First-principles data

According to HSE, the (11-20) surface of KCrO2 (P63/mmc) (6.1 Å film) (remark: not the ground state) has a theoretical bandgap of 2.01 eV. At the HSE level, TaCo (P2_1/m) shows a theoretical bandgap of 0.00 eV.